Calculated properties

rhombohedral BaLi<sub>4</sub>P<sub>2</sub> (space group R-3m); r2SCAN meta-GGA; cell volume per atom 19.1 A^3/atom
tetragonal CInTi<sub>2</sub>Y (space group P4/mmm); DFT-LDA; E<sub>f</sub> -0.50 eV/atom
monoclinic Cu<sub>3</sub>TaTi<sub>2</sub> (space group P2/m); HSE12+SOC; density of electronic states g(E) within roughly 0.2 eV on either side of the Fermi level 0.500 states/eV per atom
AcCuTeO6 (space group P312), [11-20]–[0001] shear strain: +3.6%; HSE06 hybrid DFT; computed band-gap energy 2.59 eV